Simulation summary

Task: estimate the derived from HSE06, and from the study of self-trapping (r2SCAN, with the carrier's self-interaction removed) result for trigonal CsK2NaV2O6F2 (P-3m1, #164).
Answer: computed bandgap minus the depth of the self-trapped hole (STH) level 3.77 eV

Q: What does r2SCAN+rVV10 give for the (112) face of α-ThSi2-type ytterbium disilicide?
A: The vacuum work function is 4.20 eV.

Task: estimate the HSE (33% exact exchange) result for sodium-doped SnSe with a dopant concentration of 10^20.35 cm⁻³, grown at 600 °C and anion share 1.
Answer: acceptor depth 0.00300 eV

Task: estimate the PBEsol result for SiC: 4H-SiC with 2 C added, structure d1de83.
Answer: energy referenced to the starting point 0.75 eV